* N_O in low-density a-InGaZnO4 (5.53 g/cm³), mean over sites: HSE06 (relaxed in HSE06) (remark: a learned potential made the glass; not checked against measurements, and a related check on crystals missed; the sites that gave a value needn't be typical) reaction energy for filling the oxygen vacancy with ½N2 (charge state 0 → -1, Fermi level at the CBM, negative if favorable) 0.51 eV, reaction energy for filling the oxygen vacancy with ½N2 (charge state +2 → -1, Fermi level at the CBM, negative if favorable) 0.06 eV
* a-InGaZnO (In:Ga:Zn = 1:3:6) with one O atom replaced by Cl, at an O site originally bonded to Ga at 1.82 Å, Ga at 1.83 Å, Zn at 1.98 Å: DD-PBE0 (remark: a learned potential made the glass; not checked against measurements; one site in one model) reaction energy for filling the oxygen vacancy with ½Cl2 (charge state 0 → +1, Fermi level at the CBM, negative if favorable) -0.18 eV, reaction energy for filling the oxygen vacancy with ½Cl2 (charge state +2 → +1, Fermi level at the CBM, negative if favorable) -2.51 eV
* substitutional N on the O site in amorphous In-Ga-O (In:Ga = 2:1), at an O site originally bonded to In at 2.12 Å, In at 2.15 Å, In at 2.24 Å, In at 2.26 Å: HSE06 (remark: a learned potential made the glass; not checked against measurements, and a related check on crystals missed; one site in one model) reaction energy for filling the oxygen vacancy with ½N2 (charge state 0 → -1, Fermi level at the CBM, negative if favorable) 0.24 eV, reaction energy for filling the oxygen vacancy with ½N2 (charge state +2 → -1, Fermi level at the CBM, negative if favorable) 0.41 eV
* a-InGaZnO (In:Ga:Zn = 5:1:3) with one O atom replaced by N, at an O site originally bonded to Ga at 1.88 Å, In at 2.16 Å, In at 2.18 Å, In at 2.23 Å: DD-PBE0 (remark: a learned potential made the glass; not checked against measurements, and a related check on crystals missed; one site in one model) reaction energy for filling the oxygen vacancy with ½N2 (charge state 0 → -1, Fermi level at the CBM, negative if favorable) 0.95 eV, reaction energy for filling the oxygen vacancy with ½N2 (charge state +2 → -1, Fermi level at the CBM, negative if favorable) 1.16 eV
* F on O's site in amorphous Ga2O3, mean over sites: HSE06 (remark: a learned potential made the glass; not checked against measurements) reaction energy for filling the oxygen vacancy with ½F2 (charge state 0 → +1, Fermi level at the CBM, negative if favorable) -3.60 eV, reaction energy for filling the oxygen vacancy with ½F2 (charge state +2 → +1, Fermi level at the CBM, negative if favorable) -5.24 eV
* N on O's site in amorphous In-Ga oxide (In:Ga = 1:1), at an O site originally bonded to Ga at 1.85 Å, Ga at 1.88 Å, Ga at 2.04 Å: HSE06 (relaxed in HSE06) (remark: a learned potential made the glass; not checked against measurements, and a related check on crystals missed; one site in one model) reaction energy for filling the oxygen vacancy with ½N2 (charge state 0 → -1, Fermi level at the CBM, negative if favorable) -0.25 eV, reaction energy for filling the oxygen vacancy with ½N2 (charge state +2 → -1, Fermi level at the CBM, negative if favorable) -0.08 eV
* F on O's site in amorphous In-Zn oxide (In:Zn = 2:1), mean over 3 sites with 4 In around the replaced O: HSE06 (remark: a learned potential made the glass; not checked against measurements; the sites that gave a value needn't be typical) reaction energy for filling the oxygen vacancy with ½F2 (charge state 0 → +1, Fermi level at the CBM, negative if favorable) -4.73 eV
* F on O's site in amorphous In-Ga-Zn oxide (In:Ga:Zn = 1:3:2), at an O site originally bonded to Ga at 1.85 Å, Ga at 1.87 Å, Ga at 1.89 Å: HSE06 (remark: a learned potential made the glass; not checked against measurements; one site in one model) reaction energy for filling the oxygen vacancy with ½F2 (charge state 0 → +1, Fermi level at the CBM, negative if favorable) -3.18 eV, reaction energy for filling the oxygen vacancy with ½F2 (charge state +2 → +1, Fermi level at the CBM, negative if favorable) -2.91 eV
* substitutional F on the O site in amorphous In-Zn-O (In:Zn = 5:1), at an O site originally bonded to Zn at 2.04 Å, In at 2.27 Å, In at 2.32 Å, In at 2.43 Å, In at 2.53 Å: HSE06 (remark: a learned potential made the glass; not checked against measurements; one site in one model) reaction energy for filling the oxygen vacancy with ½F2 (charge state +2 → +1, Fermi level at the CBM, negative if favorable) -4.12 eV
* substitutional N on the O site in amorphous Ga-Zn-O (Ga:Zn = 1:1), at an O site originally bonded to Ga at 1.84 Å, Ga at 1.86 Å, Zn at 1.94 Å: r2SCAN (remark: a learned potential made the glass; not checked against measurements, and a related check on crystals missed; one site in one model) reaction energy for filling the oxygen vacancy with ½N2 (charge state 0 → -1, Fermi level at the CBM, negative if favorable) 0.46 eV, reaction energy for filling the oxygen vacancy with ½N2 (charge state +2 → -1, Fermi level at the CBM, negative if favorable) -0.20 eV
* a-InGaZnO (In:Ga:Zn = 1:1:2) with one O atom replaced by F, at an O site originally bonded to Zn at 1.92 Å, Zn at 1.95 Å, In at 2.11 Å: HISS (remark: a learned potential made the glass; not checked against measurements; one site in one model) reaction energy for filling the oxygen vacancy with ½F2 (charge state 0 → +1, Fermi level at the CBM, negative if favorable) -4.22 eV, reaction energy for filling the oxygen vacancy with ½F2 (charge state +2 → +1, Fermi level at the CBM, negative if favorable) -4.90 eV
* a-InGaZnO (In:Ga:Zn = 1:1:4) with one O atom replaced by N, at an O site originally bonded to Ga at 1.84 Å, Ga at 1.88 Å, Zn at 2.02 Å, Zn at 2.25 Å: HISS (remark: a learned potential made the glass; not checked against measurements, and a related check on crystals missed; one site in one model; includes a lasting rearrangement of the glass) reaction energy for filling the oxygen vacancy with ½N2 (charge state 0 → -1, Fermi level at the CBM, negative if favorable) -0.72 eV, reaction energy for filling the oxygen vacancy with ½N2 (charge state +2 → -1, Fermi level at the CBM, negative if favorable) -1.39 eV
* a-InGaZnO (In:Ga:Zn = 4:1:1) with one O atom replaced by N, at an O site originally bonded to Ga at 2.07 Å, In at 2.18 Å, In at 2.19 Å, In at 2.20 Å: r2SCAN (remark: a learned potential made the glass; not checked against measurements, and a related check on crystals missed; one site in one model) reaction energy for filling the oxygen vacancy with ½N2 (charge state +2 → -1, Fermi level at the CBM, negative if favorable) 2.28 eV
* N on O's site in amorphous In-Zn oxide (In:Zn = 1:3), at an O site originally bonded to Zn at 1.95 Å, Zn at 2.00 Å, Zn at 2.03 Å, In at 2.05 Å: r2SCAN (remark: a learned potential made the glass; not checked against measurements, and a related check on crystals missed; one site in one model) reaction energy for filling the oxygen vacancy with ½N2 (charge state 0 → -1, Fermi level at the CBM, negative if favorable) 0.75 eV, reaction energy for filling the oxygen vacancy with ½N2 (charge state +2 → -1, Fermi level at the CBM, negative if favorable) 0.76 eV
* a-InGaZnO (In:Ga:Zn = 3:2:1) with one O atom replaced by Cl, at an O site originally bonded to Ga at 1.84 Å, In at 2.08 Å, In at 2.11 Å: DD-PBE0 (remark: a learned potential made the glass; not checked against measurements; one site in one model) reaction energy for filling the oxygen vacancy with ½Cl2 (charge state 0 → +1, Fermi level at the CBM, negative if favorable) -1.32 eV, reaction energy for filling the oxygen vacancy with ½Cl2 (charge state +2 → +1, Fermi level at the CBM, negative if favorable) -1.40 eV
* F on O's site in amorphous In-Ga-Zn oxide (In:Ga:Zn = 2:3:1), at an O site originally bonded to Ga at 1.95 Å, Ga at 2.12 Å, In at 2.13 Å, In at 2.30 Å: HSE06 (remark: a learned potential made the glass; not checked against measurements; one site in one model) reaction energy for filling the oxygen vacancy with ½F2 (charge state 0 → +1, Fermi level at the CBM, negative if favorable) -4.55 eV, reaction energy for filling the oxygen vacancy with ½F2 (charge state +2 → +1, Fermi level at the CBM, negative if favorable) -4.87 eV
* a-InGaZnO (In:Ga:Zn = 4:2:3) with one O atom replaced by F, mean over sites: HSE06 (relaxed in HSE06) (remark: a learned potential made the glass; not checked against measurements; the sites that gave a value needn't be typical) reaction energy for filling the oxygen vacancy with ½F2 (charge state +2 → +1, Fermi level at the CBM, negative if favorable) -4.37 eV
* a-InGaZnO (In:Ga:Zn = 5:1:6) with one O atom replaced by N, at an O site originally bonded to Zn at 2.02 Å, In at 2.14 Å, Zn at 2.24 Å, In at 2.36 Å: HISS (remark: a learned potential made the glass; not checked against measurements, and a related check on crystals missed; one site in one model) reaction energy for filling the oxygen vacancy with ½N2 (charge state 0 → -1, Fermi level at the CBM, negative if favorable) 0.82 eV, reaction energy for filling the oxygen vacancy with ½N2 (charge state +2 → -1, Fermi level at the CBM, negative if favorable) 0.32 eV
* substitutional N on the O site in amorphous Ga-Zn-O (Ga:Zn = 1:5), at an O site originally bonded to Ga at 1.82 Å, Zn at 1.94 Å, Zn at 2.07 Å, Zn at 2.11 Å: HSE06 (relaxed in HSE06) (remark: a learned potential made the glass; not checked against measurements, and a related check on crystals missed; one site in one model; includes a lasting rearrangement of the glass) reaction energy for filling the oxygen vacancy with ½N2 (charge state 0 → -1, Fermi level at the CBM, negative if favorable) 0.42 eV, reaction energy for filling the oxygen vacancy with ½N2 (charge state +2 → -1, Fermi level at the CBM, negative if favorable) -0.47 eV
* substitutional N on the O site in amorphous In-Ga-O (In:Ga = 1:2), at an O site originally bonded to Ga at 1.90 Å, Ga at 1.90 Å, Ga at 1.97 Å, In at 2.54 Å: r2SCAN (remark: a learned potential made the glass; not checked against measurements, and a related check on crystals missed; one site in one model) reaction energy for filling the oxygen vacancy with ½N2 (charge state 0 → -1, Fermi level at the CBM, negative if favorable) -1.57 eV, reaction energy for filling the oxygen vacancy with ½N2 (charge state +2 → -1, Fermi level at the CBM, negative if favorable) -1.14 eV
* substitutional F on the O site in amorphous In-Zn-O (In:Zn = 1:2), at an O site originally bonded to Zn at 1.95 Å, Zn at 1.98 Å, In at 2.17 Å, In at 2.28 Å: HISS (remark: a learned potential made the glass; not checked against measurements; one site in one model) reaction energy for filling the oxygen vacancy with ½F2 (charge state 0 → +1, Fermi level at the CBM, negative if favorable) -4.88 eV, reaction energy for filling the oxygen vacancy with ½F2 (charge state +2 → +1, Fermi level at the CBM, negative if favorable) -3.42 eV
* a-InGaZnO (In:Ga:Zn = 10:1:1) with one O atom replaced by F, at an O site originally bonded to Ga at 1.86 Å, Ga at 1.87 Å, Zn at 1.97 Å: DD-PBE0 (remark: a learned potential made the glass; not checked against measurements; one site in one model) reaction energy for filling the oxygen vacancy with ½F2 (charge state 0 → +1, Fermi level at the CBM, negative if favorable) -5.08 eV, reaction energy for filling the oxygen vacancy with ½F2 (charge state +2 → +1, Fermi level at the CBM, negative if favorable) -3.76 eV
* substitutional Cl on the O site in amorphous In-Ga-O (In:Ga = 1:5), at an O site originally bonded to Ga at 1.84 Å, Ga at 1.84 Å, Ga at 1.92 Å: HSE06 (relaxed in HSE06) (remark: a learned potential made the glass; not checked against measurements; one site in one model; includes a lasting rearrangement of the glass) reaction energy for filling the oxygen vacancy with ½Cl2 (charge state 0 → +1, Fermi level at the CBM, negative if favorable) -1.22 eV, reaction energy for filling the oxygen vacancy with ½Cl2 (charge state +2 → +1, Fermi level at the CBM, negative if favorable) -2.99 eV
* fluorine-on-oxygen substitutional defect in In2O3 (amorphous), mean over 3 sites with 3 In around the replaced O: HSE06 (remark: a learned potential made the glass; not checked against measurements; the sites that gave a value needn't be typical) reaction energy for filling the oxygen vacancy with ½F2 (charge state +2 → +1, Fermi level at the CBM, negative if favorable) -3.80 eV
* substitutional Cl on the O site in amorphous Ga-Zn-O (Ga:Zn = 5:1), at an O site originally bonded to Ga at 1.90 Å, Ga at 1.92 Å, Zn at 2.01 Å, Zn at 2.12 Å: HISS (remark: a learned potential made the glass; not checked against measurements; one site in one model) reaction energy for filling the oxygen vacancy with ½Cl2 (charge state 0 → +1, Fermi level at the CBM, negative if favorable) -0.23 eV, reaction energy for filling the oxygen vacancy with ½Cl2 (charge state +2 → +1, Fermi level at the CBM, negative if favorable) -2.81 eV
* a-InGaZnO (In:Ga:Zn = 2:1:1) with one O atom replaced by F, at an O site originally bonded to Ga at 1.84 Å, Zn at 1.86 Å, In at 2.14 Å: HSE06 (relaxed in HSE06) (remark: a learned potential made the glass; not checked against measurements; one site in one model; includes a lasting rearrangement of the glass) reaction energy for filling the oxygen vacancy with ½F2 (charge state 0 → +1, Fermi level at the CBM, negative if favorable) -4.65 eV, reaction energy for filling the oxygen vacancy with ½F2 (charge state +2 → +1, Fermi level at the CBM, negative if favorable) -4.27 eV
* substitutional F on the O site in amorphous In-Zn-O (In:Zn = 1:1), at an O site originally bonded to Zn at 1.95 Å, In at 2.05 Å, In at 2.11 Å: r2SCAN (remark: a learned potential made the glass; not checked against measurements; one site in one model) reaction energy for filling the oxygen vacancy with ½F2 (charge state 0 → +1, Fermi level at the CBM, negative if favorable) -4.84 eV, reaction energy for filling the oxygen vacancy with ½F2 (charge state +2 → +1, Fermi level at the CBM, negative if favorable) -4.34 eV
* N on O's site in amorphous In-Ga-Zn oxide (In:Ga:Zn = 3:1:1), at an O site originally bonded to Zn at 2.07 Å, In at 2.12 Å, In at 2.16 Å, In at 2.22 Å: HSE06 (relaxed in HSE06) (remark: a learned potential made the glass; not checked against measurements, and a related check on crystals missed; one site in one model) reaction energy for filling the oxygen vacancy with ½N2 (charge state 0 → -1, Fermi level at the CBM, negative if favorable) 0.11 eV, reaction energy for filling the oxygen vacancy with ½N2 (charge state +2 → -1, Fermi level at the CBM, negative if favorable) -0.01 eV
* a-InGaZnO (In:Ga:Zn = 2:1:2) with one O atom replaced by N, at an O site originally bonded to Ga at 1.82 Å, In at 2.17 Å, In at 2.27 Å, In at 2.31 Å: HSE06 (relaxed in HSE06) (remark: a learned potential made the glass; not checked against measurements, and a related check on crystals missed; one site in one model) reaction energy for filling the oxygen vacancy with ½N2 (charge state 0 → -1, Fermi level at the CBM, negative if favorable) -0.30 eV, reaction energy for filling the oxygen vacancy with ½N2 (charge state +2 → -1, Fermi level at the CBM, negative if favorable) -0.37 eV
* a-InGaZnO (In:Ga:Zn = 1:2:1) with one O atom replaced by Cl, at an O site originally bonded to Zn at 1.93 Å, Zn at 1.94 Å, Zn at 2.01 Å, Ga at 2.02 Å: HISS (remark: a learned potential made the glass; not checked against measurements; one site in one model) reaction energy for filling the oxygen vacancy with ½Cl2 (charge state 0 → +1, Fermi level at the CBM, negative if favorable) -2.77 eV, reaction energy for filling the oxygen vacancy with ½Cl2 (charge state +2 → +1, Fermi level at the CBM, negative if favorable) -3.04 eV